Relaxed structures from a DFT study of SiH3SiHSiH3 adsorbed on Si-terminated NbSi2(10-12) precovered with 6.5 Br per nm²

They can include metastable forms and reference structures, such as a clean host or a free molecule. Learned potentials proposed many of the starting structures, and made any amorphous part.

A slab (Br10H7Nb27Si63), relaxed in rev-vdW-DF2 with the first 45 atoms held:
107
Lattice="14.3393 0 0 -4.658 10.7008 0 0 0 25" pbc="T T F"
Si 10.837 1.617 6
Si 6.56 2.243 6.037
Si -0.275 5.184 6
Si 9.787 5.81 6.037
Si 2.952 8.751 6
Si -1.325 9.377 6.037
Si 13.782 0.504 6.487
Si 2.67 4.071 6.487
Si 5.897 7.638 6.487
Nb 8.364 0.541 6.881
Si 4.105 1.081 6.863
Nb 11.592 4.108 6.881
Si 7.332 4.648 6.863
Nb 0.479 7.674 6.881
Si 10.559 8.215 6.863
Nb 0.284 2.986 7.313
Nb 3.511 6.553 7.313
Nb 6.738 10.12 7.313
Nb 1.702 0.082 7.744
Nb 4.929 3.648 7.744
Nb 8.156 7.215 7.744
Si 9.119 3.031 7.763
Si -1.993 6.598 7.763
Si 1.234 10.165 7.763
Si 12.238 1.901 8.138
Si 1.126 5.468 8.138
Si 4.353 9.035 8.138
Si 6.803 2.023 8.588
Si 2.526 2.649 8.626
Si 10.03 5.59 8.588
Si 5.753 6.216 8.626
Si -1.082 9.157 8.588
Si 8.981 9.783 8.626
Si 9.748 0.911 9.076
Si -1.364 4.478 9.076
Si 1.863 8.045 9.076
Nb 4.331 0.947 9.47
Si 0.071 1.487 9.451
Nb 7.558 4.514 9.47
Si 3.298 5.054 9.451
Nb 10.785 8.081 9.47
Si 6.525 8.621 9.451
Nb 10.589 3.393 9.901
Nb -0.523 6.96 9.901
Nb 2.704 10.526 9.901
Nb 12.016 0.488 10.282
Si 5.052 3.431 10.312
Nb 0.902 4.073 10.349
Si 8.336 7.026 10.324
Nb 4.119 7.629 10.29
Si -2.808 10.583 10.341
Si 8.213 2.296 10.669
Si 11.421 5.87 10.688
Si 0.332 9.418 10.713
Si 1.731 6.671 11.145
Si 4.972 10.172 11.12
Si 12.854 3.079 11.207
Si 5.904 5.961 11.161
Si 9.22 9.573 11.232
Si 2.668 2.432 11.315
Si 5.737 1.35 11.697
Si 8.971 4.848 11.688
Si -2.198 8.457 11.742
Nb 0.245 1.361 12.035
Nb 3.556 4.985 11.972
Si 10.42 1.863 12.135
Si -0.824 5.457 12.127
Nb 6.765 8.518 12.093
Si 2.625 8.992 12.134
Nb 3.401 0.151 12.434
Nb 6.549 3.76 12.373
Nb 9.781 7.323 12.44
Nb 8.011 0.825 12.784
Nb 11.162 4.399 12.81
Si 12.164 0.306 12.865
Si 4.426 7.505 12.9
Nb 0.108 7.998 12.909
Si 1.268 4.724 12.999
Si 7.408 6.183 12.997
Si 4.204 2.729 13.242
Si -3.668 9.845 13.249
Si 1.11 10.319 13.416
Si 8.839 3.131 13.478
Si -2.195 6.678 13.729
Si 5.23 10.021 13.747
Si 12.502 2.433 13.88
Si 2.296 6.786 13.89
H 3.29 0.403 14.288
Br 0.756 2.781 14.378
Br 8.226 8.289 14.466
Br 6.379 5.143 14.838
H -0.001 8.168 14.773
Si -1.046 9.518 14.86
Br 6.879 0.496 15.267
Br 9.837 4.202 15.275
Br 3.986 2.806 15.543
Si -3.284 9.576 15.558
Br -1.674 6.191 15.963
Br 5.361 9.453 15.969
H -0.233 10.044 16.003
H 1.452 0.297 16.061
Br 12.345 1.7 16.069
Br 2.635 6.445 16.108
H 9.641 6.962 16.895
Si 10.079 8.327 17.294
H 8.895 9.108 17.767
H -3.252 8.242 18.394

A slab (Br10H7Nb27Si63), relaxed in rev-vdW-DF2 with the first 45 atoms held:
107
Lattice="14.3393 0 0 -4.658 10.7008 0 0 0 25" pbc="T T F"
Si 10.837 1.617 6
Si 6.56 2.243 6.037
Si -0.275 5.184 6
Si 9.787 5.81 6.037
Si 2.952 8.751 6
Si -1.325 9.377 6.037
Si 13.782 0.504 6.487
Si 2.67 4.071 6.487
Si 5.897 7.638 6.487
Nb 8.364 0.541 6.881
Si 4.105 1.081 6.863
Nb 11.592 4.108 6.881
Si 7.332 4.648 6.863
Nb 0.479 7.674 6.881
Si 10.559 8.215 6.863
Nb 0.284 2.986 7.313
Nb 3.511 6.553 7.313
Nb 6.738 10.12 7.313
Nb 1.702 0.082 7.744
Nb 4.929 3.648 7.744
Nb 8.156 7.215 7.744
Si 9.119 3.031 7.763
Si -1.993 6.598 7.763
Si 1.234 10.165 7.763
Si 12.238 1.901 8.138
Si 1.126 5.468 8.138
Si 4.353 9.035 8.138
Si 6.803 2.023 8.588
Si 2.526 2.649 8.626
Si 10.03 5.59 8.588
Si 5.753 6.216 8.626
Si -1.082 9.157 8.588
Si 8.981 9.783 8.626
Si 9.748 0.911 9.076
Si -1.364 4.478 9.076
Si 1.863 8.045 9.076
Nb 4.331 0.947 9.47
Si 0.071 1.487 9.451
Nb 7.558 4.514 9.47
Si 3.298 5.054 9.451
Nb 10.785 8.081 9.47
Si 6.525 8.621 9.451
Nb 10.589 3.393 9.901
Nb -0.523 6.96 9.901
Nb 2.704 10.526 9.901
Nb 12.005 0.495 10.274
Si 5.086 3.458 10.315
Nb 0.89 4.095 10.341
Si 8.313 6.999 10.325
Nb 4.131 7.621 10.312
Si -2.81 10.572 10.328
Si 8.221 2.3 10.693
Si 11.386 5.868 10.683
Si 0.341 9.391 10.708
Si 1.769 6.667 11.104
Si 4.96 10.193 11.132
Si 2.606 2.389 11.217
Si 12.842 3.069 11.205
Si 6.006 6.024 11.227
Si 9.159 9.564 11.225
Si 5.772 1.265 11.705
Si 8.927 4.898 11.744
Si -2.136 8.433 11.766
Nb 0.227 1.372 12.021
Si -0.826 5.405 12.009
Nb 6.75 8.518 11.994
Nb 3.619 4.999 12.075
Si 2.591 8.991 12.095
Si 10.404 1.839 12.177
Nb 3.389 0.139 12.387
Nb 6.529 3.777 12.421
Nb 9.81 7.367 12.397
Nb 8.001 0.797 12.818
Nb 11.151 4.372 12.832
Si 12.211 0.221 12.867
Si 4.431 7.594 12.92
Nb 0.178 7.843 12.875
Si 4.189 2.599 12.966
Si 1.283 5.098 13.023
Si -3.633 9.907 13.107
Si 7.497 6.337 13.29
Si 8.788 3.148 13.521
Si -2.246 6.643 13.504
Si 1.044 10.186 13.479
Si 5.292 10 13.742
Si 12.528 2.402 13.846
Si 2.422 7 14.092
Br 0.682 2.924 14.264
Br 4.986 4.613 14.496
Br 3.517 1.333 14.919
Br 9.821 8.716 14.906
Br 6.902 0.369 15.312
Br 9.957 4.084 15.307
Br -1.04 7.464 15.342
Br 7.409 6.44 15.609
Br 12.447 1.656 16.04
Br 5.509 9.532 15.971
Si 2.794 6.705 16.428
H 4.267 6.64 16.692
H 2.486 3.509 16.75
H 0.377 4.691 17.033
H 0.68 9.028 17.229
Si 1.846 4.738 17.305
Si 1.913 8.412 17.802
H 2.919 9.478 18.072
H 2.063 4.761 18.784
H 1.536 7.763 19.098

A slab (Br10H7Nb27Si63), relaxed in rev-vdW-DF2 with the first 45 atoms held:
107
Lattice="14.3393 0 0 -4.658 10.7008 0 0 0 25" pbc="T T F"
Si 10.837 1.617 6
Si 6.56 2.243 6.037
Si -0.275 5.184 6
Si 9.787 5.81 6.037
Si 2.952 8.751 6
Si -1.325 9.377 6.037
Si 13.782 0.504 6.487
Si 2.67 4.071 6.487
Si 5.897 7.638 6.487
Nb 8.364 0.541 6.881
Si 4.105 1.081 6.863
Nb 11.592 4.108 6.881
Si 7.332 4.648 6.863
Nb 0.479 7.674 6.881
Si 10.559 8.215 6.863
Nb 0.284 2.986 7.313
Nb 3.511 6.553 7.313
Nb 6.738 10.12 7.313
Nb 1.702 0.082 7.744
Nb 4.929 3.648 7.744
Nb 8.156 7.215 7.744
Si 9.119 3.031 7.763
Si -1.993 6.598 7.763
Si 1.234 10.165 7.763
Si 12.238 1.901 8.138
Si 1.126 5.468 8.138
Si 4.353 9.035 8.138
Si 6.803 2.023 8.588
Si 2.526 2.649 8.626
Si 10.03 5.59 8.588
Si 5.753 6.216 8.626
Si -1.082 9.157 8.588
Si 8.981 9.783 8.626
Si 9.748 0.911 9.076
Si -1.364 4.478 9.076
Si 1.863 8.045 9.076
Nb 4.331 0.947 9.47
Si 0.071 1.487 9.451
Nb 7.558 4.514 9.47
Si 3.298 5.054 9.451
Nb 10.785 8.081 9.47
Si 6.525 8.621 9.451
Nb 10.589 3.393 9.901
Nb -0.523 6.96 9.901
Nb 2.704 10.526 9.901
Nb 12.021 0.492 10.308
Si 5.058 3.446 10.335
Nb 0.897 4.061 10.291
Si 8.326 7.019 10.323
Nb 4.118 7.641 10.34
Si -2.794 10.567 10.316
Si 8.222 2.269 10.696
Si 11.45 5.877 10.713
Si 0.275 9.419 10.662
Si 12.846 3.076 11.141
Si 4.997 10.222 11.105
Si 5.845 5.949 11.218
Si 1.73 6.628 11.229
Si 9.237 9.578 11.209
Si 2.712 2.43 11.268
Si 5.738 1.339 11.726
Si 8.989 4.83 11.707
Si -2.24 8.451 11.739
Nb 0.287 1.39 12.01
Nb 3.46 4.93 12.027
Si 2.42 8.969 11.986
Si 10.467 1.89 12.089
Nb 6.84 8.563 12.072
Si -0.741 5.432 12.238
Nb 3.379 0.166 12.416
Nb 6.591 3.719 12.39
Nb 9.771 7.329 12.439
Nb 8.046 0.731 12.831
Nb 11.216 4.394 12.827
Nb 0.009 8.009 12.841
Si 12.299 0.473 12.904
Si 1.102 3.768 12.875
Si 7.429 6.173 12.974
Si 4.492 8.461 12.987
Si -3.691 9.882 13.244
Si 4.187 2.731 13.273
Si 1.041 10.288 13.438
Si 8.908 3.057 13.484
Si -1.219 2.845 13.751
Si 1.292 5.962 13.807
Si -2.283 6.751 13.777
Si 5.585 10.483 13.924
H 3.459 0.241 14.335
Br 3.825 6.523 14.364
H 0.989 7.557 14.368
Br 8.249 8.31 14.467
Si -1.186 9.327 14.835
Br 6.725 4.984 14.901
Br 6.862 0.362 15.298
Br 10.07 3.881 15.321
Br 3.9 2.754 15.553
Si -3.347 9.925 15.571
H 1.58 0.674 15.851
Br 13.326 2.23 15.948
Br 1.094 5.287 15.98
H -0.259 9.571 15.997
Br -2.273 6.577 16.13
Br 5.801 10.126 16.165
H 9.252 7.72 17.262
Si 9.909 9.04 17.465
H 8.886 10.042 17.893
H -3.39 8.925 18.532

A slab (Br10H7Nb27Si63), relaxed in rev-vdW-DF2 with the first 45 atoms held:
107
Lattice="14.3393 0 0 -4.658 10.7008 0 0 0 25" pbc="T T F"
Si 10.837 1.617 6
Si 6.56 2.243 6.037
Si -0.275 5.184 6
Si 9.787 5.81 6.037
Si 2.952 8.751 6
Si -1.325 9.377 6.037
Si 13.782 0.504 6.487
Si 2.67 4.071 6.487
Si 5.897 7.638 6.487
Nb 8.364 0.541 6.881
Si 4.105 1.081 6.863
Nb 11.592 4.108 6.881
Si 7.332 4.648 6.863
Nb 0.479 7.674 6.881
Si 10.559 8.215 6.863
Nb 0.284 2.986 7.313
Nb 3.511 6.553 7.313
Nb 6.738 10.12 7.313
Nb 1.702 0.082 7.744
Nb 4.929 3.648 7.744
Nb 8.156 7.215 7.744
Si 9.119 3.031 7.763
Si -1.993 6.598 7.763
Si 1.234 10.165 7.763
Si 12.238 1.901 8.138
Si 1.126 5.468 8.138
Si 4.353 9.035 8.138
Si 6.803 2.023 8.588
Si 2.526 2.649 8.626
Si 10.03 5.59 8.588
Si 5.753 6.216 8.626
Si -1.082 9.157 8.588
Si 8.981 9.783 8.626
Si 9.748 0.911 9.076
Si -1.364 4.478 9.076
Si 1.863 8.045 9.076
Nb 4.331 0.947 9.47
Si 0.071 1.487 9.451
Nb 7.558 4.514 9.47
Si 3.298 5.054 9.451
Nb 10.785 8.081 9.47
Si 6.525 8.621 9.451
Nb 10.589 3.393 9.901
Nb -0.523 6.96 9.901
Nb 2.704 10.526 9.901
Nb 11.989 0.495 10.278
Si 5.083 3.443 10.329
Nb 0.894 4.074 10.343
Si 8.321 7.014 10.311
Nb 4.134 7.628 10.307
Si -2.811 10.603 10.335
Si 8.197 2.261 10.743
Si 11.396 5.861 10.684
Si 0.343 9.411 10.705
Si 1.761 6.665 11.109
Si 12.84 3.072 11.217
Si 6.005 5.973 11.211
Si 9.156 9.571 11.221
Si 4.949 10.203 11.161
Si 2.693 2.451 11.325
Si 8.94 4.953 11.665
Si -2.163 8.494 11.741
Si 5.754 1.32 11.769
Nb 0.23 1.365 12.02
Nb 3.607 4.995 11.959
Si -0.802 5.41 12.022
Nb 6.727 8.512 11.98
Si 10.389 1.845 12.076
Si 2.607 8.977 12.133
Nb 3.361 0.176 12.422
Nb 9.791 7.369 12.428
Nb 6.607 3.777 12.459
Nb 0.159 7.842 12.823
Si 12.131 0.194 12.868
Nb 11.15 4.411 12.915
Si 4.463 7.373 12.895
Nb 8.02 0.798 13.02
Si 1.3 4.875 12.971
Si 7.423 6.369 13.222
Si -3.696 9.934 13.201
Si 4.262 2.803 13.289
Si 0.946 10.177 13.432
Si -2.224 6.724 13.455
Si 8.877 3.309 13.632
Si 5.08 9.639 13.734
Si 12.484 2.325 13.824
Si 2.371 6.821 13.94
Br 0.738 2.896 14.295
H 6.12 3.778 14.317
H 11.585 4.6 14.736
Si 7.307 4.801 14.887
Br 9.438 8.688 14.867
Br -2.04 10.673 15.025
Si 9.946 4.921 15.242
Br -0.988 7.348 15.319
Br 6.397 0.26 15.403
Br 9.218 1.693 15.382
Br 3.923 3.032 15.581
H 9.974 6.318 15.768
Br 5.568 9.104 15.921
Br 12.577 1.702 16.064
Br 2.61 6.568 16.18
H 10.057 4.053 16.453
Si 6.633 4.901 17.134
H 5.303 5.553 17.268
H 6.635 3.52 17.697
H 7.686 5.72 17.804

A slab (Br10Nb27Si60), relaxed in rev-vdW-DF2 with the first 45 atoms held:
97
Lattice="14.3393 0 0 -4.658 10.7008 0 0 0 25" pbc="T T F"
Si 10.837 1.617 6
Si 6.56 2.243 6.037
Si -0.275 5.184 6
Si 9.787 5.81 6.037
Si 2.952 8.751 6
Si -1.325 9.377 6.037
Si 13.782 0.504 6.487
Si 2.67 4.071 6.487
Si 5.897 7.638 6.487
Nb 8.364 0.541 6.881
Si 4.105 1.081 6.863
Nb 11.592 4.108 6.881
Si 7.332 4.648 6.863
Nb 0.479 7.674 6.881
Si 10.559 8.215 6.863
Nb 0.284 2.986 7.313
Nb 3.511 6.553 7.313
Nb 6.738 10.12 7.313
Nb 1.702 0.082 7.744
Nb 4.929 3.648 7.744
Nb 8.156 7.215 7.744
Si 9.119 3.031 7.763
Si -1.993 6.598 7.763
Si 1.234 10.165 7.763
Si 12.238 1.901 8.138
Si 1.126 5.468 8.138
Si 4.353 9.035 8.138
Si 6.803 2.023 8.588
Si 2.526 2.649 8.626
Si 10.03 5.59 8.588
Si 5.753 6.216 8.626
Si -1.082 9.157 8.588
Si 8.981 9.783 8.626
Si 9.748 0.911 9.076
Si -1.364 4.478 9.076
Si 1.863 8.045 9.076
Nb 4.331 0.947 9.47
Si 0.071 1.487 9.451
Nb 7.558 4.514 9.47
Si 3.298 5.054 9.451
Nb 10.785 8.081 9.47
Si 6.525 8.621 9.451
Nb 10.589 3.393 9.901
Nb -0.523 6.96 9.901
Nb 2.704 10.526 9.901
Nb 12.007 0.503 10.28
Si 5.101 3.455 10.31
Nb 0.89 4.067 10.33
Si 8.314 6.998 10.324
Nb 4.129 7.624 10.297
Si -2.813 10.567 10.327
Si 8.218 2.309 10.699
Si 11.393 5.862 10.687
Si 0.345 9.405 10.696
Si 1.747 6.616 11.109
Si 4.963 10.205 11.139
Si 2.62 2.372 11.199
Si 12.833 3.078 11.204
Si 6.007 6.026 11.213
Si 9.158 9.568 11.224
Si 5.779 1.272 11.706
Si 8.929 4.902 11.745
Si -2.167 8.443 11.727
Nb 0.226 1.382 12.033
Nb 6.745 8.517 11.99
Nb 3.601 4.983 12.052
Si -0.798 5.425 12.06
Si 2.605 9.042 12.092
Si 10.402 1.844 12.172
Nb 3.388 0.152 12.387
Nb 6.511 3.795 12.437
Nb 9.803 7.371 12.399
Nb 8.009 0.812 12.832
Nb 11.152 4.375 12.839
Si 12.218 0.183 12.868
Si 1.263 4.632 12.946
Si 4.453 7.616 12.905
Nb 0.092 7.938 12.866
Si 4.201 2.606 12.961
Si -3.633 9.912 13.109
Si 7.499 6.337 13.292
Si 8.78 3.163 13.53
Si -2.256 6.657 13.507
Si 1.051 10.219 13.494
Si 2.29 6.827 13.563
Si 12.432 2.338 13.827
Si 5.274 9.985 13.758
Br 0.704 2.863 14.408
Br 4.925 4.741 14.491
Br 3.57 1.363 14.927
Br 9.803 8.729 14.901
Br 6.91 0.346 15.341
Br 9.97 4.079 15.314
Br -1.074 7.561 15.334
Br 7.462 6.422 15.612
Br 12.402 1.603 16.032
Br 5.464 9.441 15.97
